Computed values

crystal & case & method & remark & quadrupole coupling C_Q of ¹⁷O [MHz] & field-gradient asymmetry η \\
\hline
InGaZnO$_{4}$ (amorphous, low density, 5.53 g/cm³) & O atom (bonded to 4 In at 2.05 to 2.25 Å), pristine, quenched model 5 & r²SCAN & such values missed their lab check; a learned potential made the glass & -1.54 & 0.83 \\